When ordered Cs0.25Rb0.5K0.25I (#10) is calculated with r2SCAN+rVV10, the NN Rb–I separation is 3.59 angstrom, the NN K–I separation is 3.61 angstrom and the NN Cs–I separation is 3.74 angstrom.
We ran DFT-r2SCAN on Sn3Ca (#221) and found that its NN Ca–Sn separation is 3.35 angstrom.
When Pu2NpCs2Se6 (#12) is calculated with r2SCAN+rVV10, the NN Np–Se separation is 2.84 angstrom, the NN Pu–Se separation is 2.92 angstrom and the NN Cs–Se separation is 3.61 angstrom.
We ran DFT-r2SCAN on WTaB3 (#63) and found that its minimum B–B interatomic distance is 1.79 angstrom, its NN W–B separation is 2.28 angstrom and its NN Ta–B separation is 2.41 angstrom.
When C7H6O4S3 (#14) is calculated with r2SCAN+rVV10, the NN C–H separation is 1.08 angstrom, the NN C–O separation is 1.21 angstrom, the minimum C–C interatomic distance is 1.36 angstrom and the NN C–S separation is 1.64 angstrom.
When Rb2PbRh3F12 (R-3m) is calculated with DFT-r2SCAN, the NN Rh–F separation is 1.99 angstrom, the NN Pb–F separation is 2.54 angstrom and the NN Rb–F separation is 2.77 angstrom.
We ran r2SCAN+rVV10 on BiTbBr6 (#5) and found that its NN Tb–Br separation is 2.81 angstrom and its NN Bi–Br separation is 2.87 angstrom.
We ran DFT-r2SCAN on Ru2Y2CP2 (#12) and found that its NN Ru–C separation is 1.88 angstrom, its NN Ru–P separation is 2.32 angstrom and its NN Y–C separation is 2.62 angstrom.